Crystal & Space group & Method & Result \\
\hline
monoclinic dithallium tritelluride & #15 & r2SCAN+rVV10 & mean Bader basin volume (Tl) 30.3 Å³; mean Bader basin volume (Te) 35.4 Å³ \\
hexagonal Ca5 La1 & #189 & r2SCAN & mean Bader basin volume (Ca) 29.9 Å³; mean Bader basin volume (La) 103.0 Å³ \\
Hf2ZrRh3 & P-3m1 & r2SCAN & mean Bader basin volume (Hf) 13.3 Å³; mean Bader basin volume (Zr) 14.0 Å³; mean Bader basin volume (Rh) 21.4 Å³ \\
NaMg4Os2H13 & P63/mmc & r2SCAN & mean Bader basin volume (Na) 9.3 Å³; mean Bader basin volume (Mg) 5.8 Å³; mean Bader basin volume (Os) 20.2 Å³; mean Bader basin volume (H) 8.4 Å³ \\
orthorhombic Ca2 Mg1 Ru2 & #71 & r2SCAN & mean Bader basin volume (Ca) 15.1 Å³; mean Bader basin volume (Mg) 8.8 Å³; mean Bader basin volume (Ru) 35.2 Å³ \\
Li4PdSnO6 & C2 & r2SCAN & mean Bader basin volume (Li) 3.0 Å³; mean Bader basin volume (Pd) 10.7 Å³; mean Bader basin volume (Sn) 9.7 Å³; mean Bader basin volume (O) 13.6 Å³ \\
cubic Fe1 Mg1 Sc4 & #216 & r2SCAN & mean Bader basin volume (Sc) 16.9 Å³; mean Bader basin volume (Mg) 24.7 Å³; mean Bader basin volume (Fe) 35.8 Å³ \\
rhombohedral Au8 Bi3 La1 & #160 & r2SCAN & mean Bader basin volume (La) 21.0 Å³; mean Bader basin volume (Au) 20.7 Å³; mean Bader basin volume (Bi) 25.3 Å³ \\
Ca2Ir4GaP3 & P-4m2 & r2SCAN & mean Bader basin volume (Ca) 12.2 Å³; mean Bader basin volume (Ir) 20.4 Å³; mean Bader basin volume (Ga) 12.2 Å³; mean Bader basin volume (P) 15.1 Å³ \\
monoclinic Mo2 Pd3 Pt4 & #12 & r2SCAN & mean Bader basin volume (Mo) 12.6 Å³; mean Bader basin volume (Pd) 14.3 Å³; mean Bader basin volume (Pt) 16.7 Å³ \\
triclinic B6 Mn1 O18 Sr6 Y1 & #2 & r2SCAN+U & mean Bader basin volume (Sr) 16.3 Å³; mean Bader basin volume (Y) 12.3 Å³; mean Bader basin volume (Mn) 7.9 Å³; mean Bader basin volume (B) 1.5 Å³; mean Bader basin volume (O) 14.8 Å³ \\
orthorhombic Ge2 La3 Ru1 & #62 & r2SCAN & mean Bader basin volume (La) 25.1 Å³; mean Bader basin volume (Ru) 23.6 Å³; mean Bader basin volume (Ge) 30.4 Å³ \\